elementary step Si2H6* → SiH3SiH2* + H* on O-covered Mo(110) with 10.7 preadsorbed O atoms per nm², 1.12 nm² cell; r2SCAN+rVV10//rev-vdW-DF2 (remark: the same calculation in rev-vdW-DF2 missed its lab check on clean surfaces' barriers; the layer rearranges into a lower form than its reference; the layer rearranges into a higher form than its reference, and a lower one may exist; an adsorbed state may be short-lived; the layer has a lower arrangement that the search missed; the barrier may be too low, as DFT didn't follow the whole path); ETS − E(separately adsorbed products): 1.83 eV
surface reaction NH_ad → H_ad + N_ad on Rh(111) in the presence of 4.0 preadsorbed C per nm², 1.01 nm² cell; r2SCAN+rVV10//rev-vdW-DF2 (remark: the same calculation in rev-vdW-DF2 missed its lab check on clean surfaces' barriers; the slab's lower magnetic state isn't used); ETS − E(separately adsorbed products): 0.92 eV; change in apparent activation energy relative to the clean surface, both measured from the gas phase: 0.41 eV
surface reaction NH2(a) → NH(a) + H(a) on Ru(0001) at a pre-existing NH coverage of 9.8 nm⁻², 1.02 nm² cell; r2SCAN+rVV10//rev-vdW-DF2 (remark: the same calculation in rev-vdW-DF2 missed its lab check on clean surfaces' barriers; the barrier may be too high, as the path starts above the reactants' lowest state); ETS − E(separately adsorbed products): 1.16 eV; change in apparent activation energy relative to the clean surface, both measured from the gas phase: 1.20 eV